First-principles data

- scandium and phosphorus co-doped tetragonal-phase Hf0.5Zr0.5O2 (P42/nmc), at 6.25% and 6.25% of cation sites, respectively, stress-free, one quasi-random Hf14Zr14Sc2P2O64 cell: PBEsol (remark: the same calculation in r2SCAN+rVV10 missed its lab check; the tetragonal cell is distorted, and is tetragonal only on average) energy relative to the polar Pca21 phase -80.4 meV per formula unit
- Si2Zr (Cmcm), tungsten hopping between interstitial positions, axes c < a < b: PBEsol on r2SCAN geometries (remark: not checked against measurements) migration barrier (within the (010) plane) 3.05 eV, upper bound on the migration barrier (in all three dimensions) 5.70 eV, solution energy at the highest saddle (against bulk W) 5.25 eV
- surface-hydroxylated m-HfO2(-111) (2.3 OH_t and 2.3 OH_br per nm²), C atom (bonded to O and 2 C; one of 2 alike) of intact adsorbed 2,2,6,6-tetramethyl-3,5-heptanedione (enol), coverage 0.57 per nm²: PBEsol ΔSCF on r2SCAN+rVV10 geometries (remark: its lab check passed, but had no case like this; at best metastable, as a reacted form is lower; less sure, as electrons probably drifted into a level that the hole pulls down) core-level C 1s binding energy (from the vacuum level of the adsorbate-free surface, calibrated to one measured line) 292.39 eV
- MoF6(ads) on clean Ni(111), coverage 1.20 per nm², intact: vdW-DF2 shortest bond from adsorbate F to surface Ni 2.07 Å
- aqueous Si-Cl bond breaking on post-halogen-etch Si (Si(SiH3)3-Cl cluster) with HF as the attacking species, 4 further explicit waters, etchant at 1 mol/L, associative path: ωB97M-V/SMD//B3LYP-D4 (remark: this method missed its lab check; the change with temperature is unreliable) Gibbs energy barrier at 80 °C (largest rise from the reactants or any minimum reached first) 45.7 kJ/mol, log10 of the Eyring rate per bond in s⁻¹ (80 °C, 1 mol/L of etchant) 6.1
- a-In–Ga–Zn–O with cation ratio In:Ga:Zn = 3:2:1, In atom (bonded to 6 O at 2.10 to 2.34 Å), defect-free, quenched sample 8: r2SCAN with semicore states (remark: such values missed their lab check, which had only other elements; a learned potential made the glass) quadrupole coupling C_Q of ¹¹⁵In 195 MHz
- splitting of adsorbed H2 into 2 adsorbed hydrogen atoms on the iridium (211) surface carrying 2.2 cyclopentadienyl groups per square nanometer, 1.82 nm² cell: harmonic transition-state theory on RPBE//rev-vdW-DF2 (remark: any barrier to entering the layer is left out; the saddle is mainly another motion than the bond's breaking) log10 of the reaction probability per collision from the gas (300 °C, if the layer doesn't block it) -3.0
- AlGa3P4 (P-43m), Li_Al, an ordered alloy: r2SCAN with HSE06 band edges (remark: a further charge may be stable) highest stable charge 4 e, lowest stable charge -2 e
- Si (Fd-3m), Cr dopant on the Si lattice site at the Shockley partial with 30° between its line and Burgers vector, Burgers vector 1/6⟨112⟩, line along ⟨110⟩, glide plane (111), core structure: glide set, with its core atoms paired along the line, one defect per 15.4 Å of line: HSE06 on r2SCAN geometries (remark: not checked against measurements) most stable charge state (at the core, Fermi level at mid-gap) -1 e, most stable charge state (in the bulk, Fermi level at mid-gap) 0.00 e, transition level above the bulk valence band (0/-1, at the core) 0.50 eV, transition level above the bulk valence band (0/-1, in the bulk) 0.88 eV
- Rh at the (10-12)[1-210] symmetric tilt grain boundary of hcp Ru, one solute atom per 0.69 nm²: PBEsol (remark: the same calculation in r2SCAN missed its lab check) segregation energy from a substitutional site in bulk Ru (negative if bound) (most stable site) -0.08 eV
- Al2Cu (I4/mcm), free-standing (101) nanofilm (thickness 0.75 nm), 12 atomic layers, both faces Al-terminated and cut 0.34 Å above the next Cu layer, with 4.3 F atoms/nm² adsorbed in an ordered layer on the top face, 300 K, current along [010]: RPBE on rescaled r2SCAN geometries (remark: not checked against measurements) ballistic conductance per width 6.15 G₀/nm, ballistic conductance per cross-sectional area 0.624 ×10¹⁵ S/m², ratio to the bulk's ballistic conductance per area 0.662, ratio to the bulk's conductivity (at the same constant relaxation time) 0.330, ratio to the clean film's ballistic conductance (along the same crystal direction) 0.940
- LuSi (Cmcm), interstitial N next to a vacancy of Lu, in a hole beside the vacant site: r2SCAN + defect scattering theory (remark: not checked against measurements; probably only metastable against splitting into two defects) residual resistivity in the dilute limit (averaged over directions) 66.2 μΩ cm per at.%, residual resistivity in the dilute limit (along a) 108 μΩ cm per at.%, residual resistivity in the dilute limit (along b) 73.7 μΩ cm per at.%, residual resistivity in the dilute limit (along c) 17.2 μΩ cm per at.%
- reaction Hf(NH3)CpCl* → Hf(HCl)(NH2)(Cp)* on Hf/N-terminated HfN(100): harmonic transition-state theory on optB88-vdW//rev-vdW-DF2 (remark: the same calculation in rev-vdW-DF2 missed its lab check on barriers; only an estimate, as no saddle converged; a reactant or product has no intact minimum) log10 of the forward rate constant in s⁻¹ (200 °C) -3.7, log10 of the forward rate constant in s⁻¹ (300 °C) -0.5, log10 of the forward rate constant in s⁻¹ (400 °C) 1.8
- CoAl (Pm-3m), under a constant hydrostatic tension of 2 GPa, in shear on (110) along [001], other stresses relaxed, stress and strain counted from the hydrostatic state: r2SCAN (remark: run without spin, though a magnetic state lies lower at the highest stress) shortest Co-Al distance (among the unstrained crystal's neighbours, at the highest stress) 2.31 Å, longest Co-Al distance (among the unstrained crystal's neighbours, at the highest stress) 2.91 Å, shortest Co-Co distance (among the unstrained crystal's neighbours, at the highest stress) 2.79 Å, longest Co-Co distance (among the unstrained crystal's neighbours, at the highest stress) 2.98 Å, shortest Al-Al distance (among the unstrained crystal's neighbours, at the highest stress) 2.79 Å, longest Al-Al distance (among the unstrained crystal's neighbours, at the highest stress) 2.98 Å
- tetragonal O3PbTi (P4mm), Pt_Pb: r2SCAN with HSE06 band edges (remark: a further charge may be stable; a charge may not be stable) highest stable charge 2 e
- 4H-SiC (P63mc), Cl on C's site next to Ti on Si's site, 4H polytype, charge 0, spin 1/2, on the quasi-cubic site of C and the quasi-cubic site of Si, about Cs symmetry, nucleus: Si with 4 C at 1.83 to 1.90 Å, 3.23 Å from the atom with the most spin, mean of 2 alike: HSE06 (remark: the ground state is unsure; the isotropic part lacks core polarization) isotropic ²⁹Si hyperfine coupling a -10.8 MHz, axial ²⁹Si hyperfine coupling b (A∥ = a + 2b) -0.96 MHz